{"formula": "MgFeF4", "sg": "C2/c", "case": "(001) surface, 5.3 Å film", "xc": "r²SCAN+rVV10", "largest local magnetic moment (spin contribution) [μ_B]": 3.603}
{"formula": "La2Rh4ZnGa3", "sg": "P-4m2", "case": "neutral Rh vacancy (site 2 of 3), 30-atom cell", "xc": "r²SCAN+rVV10+SOC", "DOS within ~0.4 eV of EF [states/eV per atom]": 0.530}
{"formula": "ZrTiS2Se2", "sg": "P2/m", "case": "sheet, 1 layer", "xc": "r²SCAN+D3(BJ)", "E_form [eV per atom]": -1.46}
{"formula": "Ga5InS2Te4", "sg": "Cm, No. 8", "case": "atomically thin sheet, 2-layer slab", "xc": "BEEF-vdW", "electron effective mass m* [m_0]": 0.32}
{"formula": "(0001)-oriented ErH3O3 surface", "sg": "P63/m, No. 176", "case": "thickness t = 3.5 Å", "xc": "DFT (PBEsol)", "remark": "not the ground state", "E_vac − E_CBM [eV]": 3.70}
{"formula": "MgLaPd4In2", "sg": "R-3m", "case": "(11-20) surface, 4.5 Å film", "xc": "DFT (PBEsol)", "DOS within ~0.2 eV of EF [states/eV per atom]": 0.433}
{"formula": "SeTe7V3W", "sg": "R3m, No. 160", "xc": "r2SCAN meta-GGA", "DOS within ~0.4 eV of EF [states/eV per atom]": 0.269, "spin polarisation near the Fermi level [%]": 33.75, "largest local magnetic moment (spin contribution) [μ_B]": 1.264}
{"formula": "lead tin zinc selenide (PbSn2ZnSe4)", "sg": "P2/m, No. 10", "xc": "r2SCAN meta-GGA", "cell length a [Å]": 7.265, "unit cell dimension b [Å]": 4.176, "lattice parameter c [Å]": 7.179, "ρ [g/cc]": 6.668, "avg. NN distance rNN [Å]": 2.872, "average distance from Zn to its 6 nearest neighbors [Å]": 2.817}
{"formula": "Ti3CuGa3 intermetallic", "sg": "C2/m, No. 12", "case": "(1 0 0) surface plane, thickness t = 9.8 Å", "xc": "HSE06 hybrid DFT", "remark": "doubtful: it includes the strain energy of another functional's geometry", "surface energy σ [J/m²]": 2.24}
{"formula": "barium tin telluride (BaSn2Te3)", "sg": "Pmc21, No. 26", "xc": "r2SCAN meta-GGA", "calculated smallest direct gap [eV]": 0.777}
{"formula": "CHfNbS", "sg": "P-6m2, No. 187", "case": "Ta_Nb defect, substituted fraction x = 1/8", "xc": "r²SCAN+SOC", "DOS within ~0.4 eV of EF [states/eV per atom]": 0.330}
{"formula": "CuInBrI3", "sg": "P1", "xc": "HSE06 hybrid DFT", "calculated widest DOS gap near the Fermi level EF [eV]": 2.603, "calculated energy separation between the highest filled and lowest empty states [eV]": 2.603}
{"formula": "yttrium silver tin sulfide (YAgSn2S4)", "sg": "P2/m, No. 10", "xc": "BEEF-vdW", "bulk elastic modulus [GPa]": 57}
{"formula": "chromium vanadium telluride (Cr4VTe8)", "sg": "P-3m1, No. 164", "case": "Ti_Cr defect (8-fold site), substituted fraction x = 1/8", "xc": "PET-OMat-S (machine-learned potential)", "substitution energy E_sub [eV]": -1.39}
{"formula": "HfZrMoRh intermetallic", "sg": "F-43m, No. 216", "case": "Rh_Zr^{0} defect, 32-site supercell, all Δμ = 0 relative to the elemental phases", "xc": "SCAN+rVV10", "remark": "doubtful: it includes the strain energy of another functional's geometry", "E_f [eV]": 1.04}
{"formula": "Sn4GeTe5", "sg": "I4", "case": "(100) surface, 19.7 Å film", "xc": "r2SCAN meta-GGA", "surface energy σ [J/m²]": 0.22}